According to r²SCAN, ZrNbGe [P4/nmm] has a theoretical density of 7.60 g/cm³, an energy above the convex hull of competing phases of 12 meV atom⁻¹, a cohesive energy (E_coh) of 6.09 eV atom⁻¹ and a DOS(E_F) of 0.41 per eV per atom. At the r²SCAN level, CsSiAsTe [P-43m] shows a theoretical density of 2.93 g/cm³, an energy above the convex hull of competing phases of 111 meV atom⁻¹ and a cohesive energy (E_coh) of 3.16 eV atom⁻¹. According to r2SCAN+rVV10, Zn2SnSiN4 [Pmn21] has a shear modulus of elasticity of 92 GPa and an elastic modulus (E) of 236 GPa. At the r2SCAN+rVV10 level, CdSiTe3 [P42/mnm] shows an atomic volume of 35 Å3/atom. According to r²SCAN, Ag24Si7BO32 [R3] has a compression modulus of 105 GPa. At the r2SCAN+rVV10 level, Cs3Nb9Sb7 [Pmm2] shows a formation energy per atom of -0.2 eV atom⁻¹. According to r2SCAN+rVV10, the (101) surface plane of KLa3Te4 [I4/mmm] has a surface energy γ of 0.6 J m-2. According to r²SCAN, the (010) surface plane of CuAlGe2N4 [Pc] has an E_vac − E_VBM of 4.8 eV.